Calculated properties

r2SCAN gives Cu2CsF7 [C2/c] an average Cs Bader charge of 0.96 e, an average Cu Bader charge of 1.61 e and an average F Bader charge of -0.60 e. r2SCAN gives YN (yttrium nitride) [P63/mmc] an average Y Bader charge of 1.97 e and an average N Bader charge of -1.97 e. r2SCAN predicts that MgSc3O [Cm] has an average Sc Bader charge of 0.70 e, an average Mg Bader charge of -0.26 e and an average O Bader charge of -1.62 e. r2SCAN predicts that Rh3MnNb2 [Cmmm] has an average Nb Bader charge of 1.19 e, an average Mn Bader charge of 0.54 e and an average Rh Bader charge of -0.98 e. r2SCAN predicts that RhNi3Se4 [P-43m] has an average Ni Bader charge of 0.39 e, an average Rh Bader charge of 0.04 e and an average Se Bader charge of -0.30 e. r2SCAN predicts that Ca2NF (calcium nitride fluoride) [Fd-3m] has an average Ca Bader charge of 1.45 e, an average N Bader charge of -2.00 e and an average F Bader charge of -0.90 e. r2SCAN gives Ni3Mg2Sc2 [R-3m] an average Sc Bader charge of 1.44 e, an average Mg Bader charge of 1.42 e and an average Ni Bader charge of -1.91 e. r2SCAN predicts that CrTi10Sb5 [I422] has an average Ti Bader charge of 0.95 e, an average Cr Bader charge of -0.93 e and an average Sb Bader charge of -1.72 e. r2SCAN gives PuB6 [Pm-3m] an average Pu Bader charge of 1.65 e and an average B Bader charge of -0.27 e. r2SCAN predicts that TaO2 (tantalum dioxide) [Pbca] has an average Ta Bader charge of 2.57 e and an average O Bader charge of -1.28 e. r2SCAN predicts that Ga11ZnCo4 [P2/m] has an average Co Bader charge of -0.59 e, an average Zn Bader charge of 0.15 e and an average Ga Bader charge of 0.20 e. r2SCAN gives CuGdCaSeS2 [Cmcm] an average Ca Bader charge of 1.54 e, an average Gd Bader charge of 1.88 e, an average Cu Bader charge of 0.33 e, an average Se Bader charge of -1.19 e and an average S Bader charge of -1.28 e. r2SCAN gives InCu3S4 [I-42m] an average Cu Bader charge of 0.62 e, an average In Bader charge of 1.31 e and an average S Bader charge of -0.79 e. r2SCAN+U predicts that FeP2O6 [C2/c] has an average Fe Bader charge of 1.59 e, an average P Bader charge of 3.89 e and an average O Bader charge of -1.56 e. r2SCAN gives BaBe2B2O6 [C2/c] an average Ba Bader charge of 1.68 e, an average Be Bader charge of 1.76 e, an average B Bader charge of 2.42 e and an average O Bader charge of -1.67 e. r2SCAN+U gives Fe(SO4)F [C2/c] an average Fe Bader charge of 2.12 e, an average S Bader charge of 4.14 e, an average O Bader charge of -1.38 e and an average F Bader charge of -0.73 e.